First-principles data

the reaction 7/2 [AlCl3]2(g) + ZrF4(g) + 21/2 H2(g) → ZrAl3(s) + 4 AlF(g) + 21 HCl(g) was studied in RPBE//rev-vdW-DF2 (remark: this method missed its lab check, putting depositions too far uphill), where its ΔE_elec of reaction equals 28.22 eV, its Gibbs free energy of reaction at 200 °C and 1 bar partial pressure of each gas equals 20.76 eV, its Gibbs free energy of reaction at 300 °C and 1 bar partial pressure of each gas equals 19.26 eV and its Gibbs free energy of reaction at 400 °C and 1 bar partial pressure of each gas equals 17.78 eV.
the reaction Rh(EtCp)(chd)(g) + 2 chd(g) → Rh(s) + 3 C6H6(g) + 7/2 C2H2(g) + 4 H2(g) (chd: 1,3-cyclohexadiene) was studied in optB88-vdW//rev-vdW-DF2 (remark: this method missed its lab check, putting depositions too far uphill), where its ΔE_elec of reaction equals 7.61 eV, its Gibbs free energy of reaction at 200 °C and 1 bar partial pressure of each gas equals 1.36 eV, its Gibbs free energy of reaction at 300 °C and 1 bar partial pressure of each gas equals 0.30 eV and its Gibbs free energy of reaction at 400 °C and 1 bar partial pressure of each gas equals -0.78 eV.
the reaction WCl5(g) + 5/2 chd(g) → W(s) + 5/2 C6H6(g) + 5 HCl(g) (chd: 1,3-cyclohexadiene) was studied in rev-vdW-DF2 (remark: this method missed its lab check, putting depositions too far uphill), where its ΔE_elec of reaction equals 0.23 eV, its Gibbs free energy of reaction at 200 °C and 1 bar partial pressure of each gas equals -2.61 eV, its Gibbs free energy of reaction at 300 °C and 1 bar partial pressure of each gas equals -3.10 eV and its Gibbs free energy of reaction at 400 °C and 1 bar partial pressure of each gas equals -3.60 eV.
the reaction 5 TiI4(g) + 23 SiCl4(g) + 16 H2(g) → Ti5Si3(s) + 20 SiCl3I(g) + 32 HCl(g) was studied in RPBE//rev-vdW-DF2 (remark: this method missed its lab check, putting depositions too far uphill), where its ΔE_elec of reaction equals 26.80 eV, its Gibbs free energy of reaction at 200 °C and 1 bar partial pressure of each gas equals 19.61 eV, its Gibbs free energy of reaction at 300 °C and 1 bar partial pressure of each gas equals 18.09 eV and its Gibbs free energy of reaction at 400 °C and 1 bar partial pressure of each gas equals 16.60 eV.
Within r²SCAN+rVV10//rev-vdW-DF2, the reaction ScI3(g) + 5/6 Si3H8(g) → ScSi(s) + 3/2 SiI2(g) + 10/3 H2(g) (remark: this method missed its lab check, putting depositions too far uphill) is found to have a ΔE_elec of reaction of 2.46 eV, a Gibbs free energy of reaction at 200 °C and 1 bar partial pressure of each gas of 0.79 eV, a Gibbs free energy of reaction at 300 °C and 1 bar partial pressure of each gas of 0.48 eV and a Gibbs free energy of reaction at 400 °C and 1 bar partial pressure of each gas of 0.17 eV.
the reaction Ti(CH3)2Cp2(g) + 3/2 SiH3Cl(g) → TiSi(s) + 16/7 CpH(g) + 1/2 SiHCl3(g) + 2 H2(g) + 4/7 CH4(g) was studied in r²SCAN+rVV10//rev-vdW-DF2 (remark: this method missed its lab check, putting depositions too far uphill), where its ΔE_elec of reaction equals 0.80 eV, its Gibbs free energy of reaction at 200 °C and 1 bar partial pressure of each gas equals -1.07 eV, its Gibbs free energy of reaction at 300 °C and 1 bar partial pressure of each gas equals -1.43 eV and its Gibbs free energy of reaction at 400 °C and 1 bar partial pressure of each gas equals -1.78 eV.
Within r²SCAN+rVV10//rev-vdW-DF2, the reaction Ti(CH3)Cl3(g) + 2/3 Si3H8(g) → TiSi2(s) + 2/3 H2(g) + CH4(g) + 3 HCl(g) (remark: this method missed its lab check, putting depositions too far uphill) is found to have a ΔE_elec of reaction of 1.00 eV, a Gibbs free energy of reaction at 200 °C and 1 bar partial pressure of each gas of -0.41 eV, a Gibbs free energy of reaction at 300 °C and 1 bar partial pressure of each gas of -0.70 eV and a Gibbs free energy of reaction at 400 °C and 1 bar partial pressure of each gas of -0.99 eV.
Within optB88-vdW//rev-vdW-DF2, the reaction HfI4(g) + 3/2 (CH3)3CNH2(g) → HfN(s) + CH3C(CH2)CH3(g) + 1/2 CH3C(CH3)NH(g) + 1/2 CH3I(g) + 7/2 HI(g) (remark: this method missed its lab check, putting depositions too far uphill) is found to have a ΔE_elec of reaction of 3.49 eV, a Gibbs free energy of reaction at 200 °C and 1 bar partial pressure of each gas of 0.91 eV, a Gibbs free energy of reaction at 300 °C and 1 bar partial pressure of each gas of 0.50 eV and a Gibbs free energy of reaction at 400 °C and 1 bar partial pressure of each gas of 0.09 eV.
Within optB88-vdW//rev-vdW-DF2, the reaction Al(CH3)3(g) + RuO4(g) → RuAl(s) + 3 CO(g) + 9/2 H2(g) + 1/2 O2(g) (remark: this method missed its lab check, putting depositions too far uphill) is found to have a ΔE_elec of reaction of 1.07 eV, a Gibbs free energy of reaction at 200 °C and 1 bar partial pressure of each gas of -3.31 eV, a Gibbs free energy of reaction at 300 °C and 1 bar partial pressure of each gas of -4.05 eV and a Gibbs free energy of reaction at 400 °C and 1 bar partial pressure of each gas of -4.79 eV.
the reaction Mo2N(s) + MoO2Cl2(g) → MoCl2(s) + MoO2(s) + MoN(s) was studied in r²SCAN+rVV10//rev-vdW-DF2 (remark: this method missed its lab check, putting depositions too far uphill), where its ΔE_elec of reaction equals -2.93 eV, its Gibbs free energy of reaction at 200 °C and 1 bar partial pressure of each gas equals -1.68 eV, its Gibbs free energy of reaction at 300 °C and 1 bar partial pressure of each gas equals -1.43 eV and its Gibbs free energy of reaction at 400 °C and 1 bar partial pressure of each gas equals -1.18 eV.
the reaction MoO2I2(g) + 7/3 BH3(g) → Mo(s) + 1/3 BI3(g) + 2 BH2OH(g) + HI(g) was studied in RPBE//rev-vdW-DF2 (remark: this method missed its lab check, putting depositions too far uphill), where its ΔE_elec of reaction equals -2.27 eV, its Gibbs free energy of reaction at 200 °C and 1 bar partial pressure of each gas equals -2.02 eV, its Gibbs free energy of reaction at 300 °C and 1 bar partial pressure of each gas equals -2.01 eV and its Gibbs free energy of reaction at 400 °C and 1 bar partial pressure of each gas equals -2.00 eV.
the reaction TiCl4(g) + 1/2 H2(g) + NH3(g) → TiN(s) + 4 HCl(g) was studied in RPBE//rev-vdW-DF2 (remark: this method missed its lab check, putting depositions too far uphill), where its ΔE_elec of reaction equals 2.44 eV, its Gibbs free energy of reaction at 200 °C and 1 bar partial pressure of each gas equals 1.33 eV, its Gibbs free energy of reaction at 300 °C and 1 bar partial pressure of each gas equals 1.16 eV and its Gibbs free energy of reaction at 400 °C and 1 bar partial pressure of each gas equals 0.99 eV.
the reaction MoBr4(g) + NH3(g) → MoN(s) + 1/2 Br2(g) + 3 HBr(g) was studied in optB88-vdW//rev-vdW-DF2 (remark: this method missed its lab check, putting depositions too far uphill), where its ΔE_elec of reaction equals 1.20 eV, its Gibbs free energy of reaction at 200 °C and 1 bar partial pressure of each gas equals 0.17 eV, its Gibbs free energy of reaction at 300 °C and 1 bar partial pressure of each gas equals 0.03 eV and its Gibbs free energy of reaction at 400 °C and 1 bar partial pressure of each gas equals -0.11 eV.
the reaction 2 Ni(acac)2(g) + 7 Al(CH3)3(g) → Ni2Al3(s) + 4 Al(acac)(CH3)2(g) + 13/4 C2H4(g) + 13/2 CH4(g) (acac: acetylacetonate) was studied in RPBE//rev-vdW-DF2 (remark: this method missed its lab check, putting depositions too far uphill), where its ΔE_elec of reaction equals -12.38 eV, its Gibbs free energy of reaction at 200 °C and 1 bar partial pressure of each gas equals -13.69 eV, its Gibbs free energy of reaction at 300 °C and 1 bar partial pressure of each gas equals -13.99 eV and its Gibbs free energy of reaction at 400 °C and 1 bar partial pressure of each gas equals -14.27 eV.
the reaction Co(CO)3(NO)(g) + 3/2 O2(g) → Co(s) + 3 CO2(g) + NO(g) was studied in r²SCAN+rVV10//rev-vdW-DF2 (remark: this method missed its lab check, putting depositions too far uphill), where its ΔE_elec of reaction equals -6.07 eV, its Gibbs free energy of reaction at 200 °C and 1 bar partial pressure of each gas equals -6.74 eV, its Gibbs free energy of reaction at 300 °C and 1 bar partial pressure of each gas equals -6.88 eV and its Gibbs free energy of reaction at 400 °C and 1 bar partial pressure of each gas equals -7.02 eV.
Within rev-vdW-DF2, MoCl5(g) + 9/2 SiH3N(CH3)2(g) → MoSi2(s) + 9/2 CH3NCH2(g) + 5/2 SiCl2(g) + 9 H2(g) (remark: this method missed its lab check, putting depositions too far uphill) is found to have a ΔE_elec of reaction of 5.05 eV, a Gibbs free energy of reaction at 200 °C and 1 bar partial pressure of each gas of -2.46 eV, a Gibbs free energy of reaction at 300 °C and 1 bar partial pressure of each gas of -3.78 eV and a Gibbs free energy of reaction at 400 °C and 1 bar partial pressure of each gas of -5.11 eV.
the reaction 54/5 CuAl(s) + Al(CH3CH(CH2)CH3)3(g) → 6/5 Cu9Al4(s) + 7/4 Al4C3(s) + 27/4 CH4(g) was studied in RPBE//rev-vdW-DF2 (remark: this method missed its lab check, putting depositions too far uphill), where its ΔE_elec of reaction equals -2.60 eV, its Gibbs free energy of reaction at 200 °C and 1 bar partial pressure of each gas equals -6.53 eV, its Gibbs free energy of reaction at 300 °C and 1 bar partial pressure of each gas equals -7.22 eV and its Gibbs free energy of reaction at 400 °C and 1 bar partial pressure of each gas equals -7.91 eV.
the reaction Ni(EtCp)2(g) + 2 SiH2Cl2(g) → NiSi2(s) + 2 cyclo[C(CHCH3)CHCHCHCH](g) + H2(g) + 4 HCl(g) was studied in rev-vdW-DF2 (remark: this method missed its lab check, putting depositions too far uphill), where its ΔE_elec of reaction equals 3.18 eV, its Gibbs free energy of reaction at 200 °C and 1 bar partial pressure of each gas equals 0.32 eV, its Gibbs free energy of reaction at 300 °C and 1 bar partial pressure of each gas equals -0.20 eV and its Gibbs free energy of reaction at 400 °C and 1 bar partial pressure of each gas equals -0.72 eV.
the reaction Ti(N(CH3)2)2Cl2(g) + 3/2 [AlI3]2(g) + 9/2 H2(g) → TiAl(s) + 2 AlCl(g) + HN(CH3)2(g) + CH3NCH2(g) + 9 HI(g) was studied in RPBE//rev-vdW-DF2 (remark: this method missed its lab check, putting depositions too far uphill), where its ΔE_elec of reaction equals 13.33 eV, its Gibbs free energy of reaction at 200 °C and 1 bar partial pressure of each gas equals 8.54 eV, its Gibbs free energy of reaction at 300 °C and 1 bar partial pressure of each gas equals 7.64 eV and its Gibbs free energy of reaction at 400 °C and 1 bar partial pressure of each gas equals 6.76 eV.
Within rev-vdW-DF2, the reaction 23 Mo2N(s) + Mo(C6H6)2(g) → 12 Mo2C(s) + 23 MoN(s) + 6 H2(g) (remark: this method missed its lab check, putting depositions too far uphill) is found to have a ΔE_elec of reaction of -8.66 eV, a Gibbs free energy of reaction at 200 °C and 1 bar partial pressure of each gas of -11.52 eV, a Gibbs free energy of reaction at 300 °C and 1 bar partial pressure of each gas of -11.82 eV and a Gibbs free energy of reaction at 400 °C and 1 bar partial pressure of each gas of -12.11 eV.
the reaction Ni(dmap)2(g) + 2 Al(C2H5)3(g) → Ni(s) + 2 Al(C2H5)2(dmap)(g) + 2 C2H4(g) + H2(g) (dmap: 1-dimethylamino-2-propoxide) was studied in optB88-vdW//rev-vdW-DF2 (remark: this method missed its lab check, putting depositions too far uphill), where its ΔE_elec of reaction equals -2.40 eV, its Gibbs free energy of reaction at 200 °C and 1 bar partial pressure of each gas equals -3.72 eV, its Gibbs free energy of reaction at 300 °C and 1 bar partial pressure of each gas equals -3.95 eV and its Gibbs free energy of reaction at 400 °C and 1 bar partial pressure of each gas equals -4.18 eV.
Within r²SCAN+rVV10//rev-vdW-DF2, the reaction Co(acac)3(g) + 2 SiHCl3(g) + 21/2 H2(g) → CoSi2(s) + 2 CH3CCH(g) + 9/2 C2H4(g) + 6 HCl(g) + 6 H2O(g) (acac: acetylacetonate) (remark: this method missed its lab check, putting depositions too far uphill) is found to have a ΔE_elec of reaction of 8.15 eV, a Gibbs free energy of reaction at 200 °C and 1 bar partial pressure of each gas of 4.00 eV, a Gibbs free energy of reaction at 300 °C and 1 bar partial pressure of each gas of 2.96 eV and a Gibbs free energy of reaction at 400 °C and 1 bar partial pressure of each gas of 1.97 eV.
Within rev-vdW-DF2, the reaction Ni(acac)2(g) + 1/2 Si2H6(g) → NiSi(s) + 2 Hacac(g) + 1/2 H2(g) (Hacac: acetylacetone (enol), acac: acetylacetonate) (remark: this method missed its lab check, putting depositions too far uphill) is found to have a ΔE_elec of reaction of -1.82 eV, a Gibbs free energy of reaction at 200 °C and 1 bar partial pressure of each gas of -2.47 eV, a Gibbs free energy of reaction at 300 °C and 1 bar partial pressure of each gas of -2.62 eV and a Gibbs free energy of reaction at 400 °C and 1 bar partial pressure of each gas of -2.76 eV.
the reaction Ni(iPr-dad)2(g) + 1/2 [AlCl3]2(g) + 3/2 H2(g) → NiAl(s) + 2 iPr-dad(g) + 3 HCl(g) (iPr-dad: 1,4-diisopropyl-1,4-diazabutadiene) was studied in rev-vdW-DF2 (remark: this method missed its lab check, putting depositions too far uphill), where its ΔE_elec of reaction equals 3.15 eV, its Gibbs free energy of reaction at 200 °C and 1 bar partial pressure of each gas equals 1.27 eV, its Gibbs free energy of reaction at 300 °C and 1 bar partial pressure of each gas equals 0.90 eV and its Gibbs free energy of reaction at 400 °C and 1 bar partial pressure of each gas equals 0.53 eV.